First-principles data

Formula & Space group & Method & Result \\
\hline
CaLaMg₄Pt₂ & Amm2 & r2SCAN & interband contribution to ε2 at 0.5 eV 91; interband contribution to ε2 at 0.75 eV 54; interband contribution to ε2 at 1 eV 37; interband contribution to ε2 at 1.25 eV 25; interband contribution to ε2 at 1.5 eV 19; interband contribution to ε2 at 2 eV 14 \\
Cs3Ag2ZnF9 & P4/mmm & r2SCAN & interband contribution to ε2 at 3 eV 0.06; interband contribution to ε2 at 5 eV 0.04 \\
TaPt12Al3 & P4/mmm & r2SCAN & interband contribution to ε2 at 0.5 eV 29; interband contribution to ε2 at 0.75 eV 26; interband contribution to ε2 at 1 eV 25; interband contribution to ε2 at 1.25 eV 27; interband contribution to ε2 at 1.5 eV 31; interband contribution to ε2 at 2 eV 37 \\
TiSiAs & P4/nmm & r2SCAN & interband contribution to ε2 at 3 eV 24; interband contribution to ε2 at 5 eV 16 \\